Computed values

Crystal, Case, Method, Remark, "EB(Zn 2p) − ⟨EB(Zn 2p, defect-free film)⟩ [eV]"
a-Ga-Zn-O (cation ratio Ga:Zn = 1:5), "Zn atom (with a share of the trapped electrons; neighbours O at 1.96 and 2.00 Å; H at 2.09 Å; nearest metal Zn at 2.46 Å; 1.55 Å from the defect) at an O vacancy holding one H (charge -1; as H on metal; the missing O was bonded to 4 Zn; nearest metals Zn at 1.6 Å, Zn at 1.8 Å, Zn at 2.1 Å, Zn at 2.3 Å and Zn at 3.1 Å)", LAK ΔSCF on r2SCAN geometries, "not checked against measurements; a learned potential made the glass; it may ionize in a larger cell; metals trap two of the electrons, and in HSE06 such forms are almost never as stable as charge +1; without the cell's charged background, about 0.2 eV higher per unit of positive charge", 0.01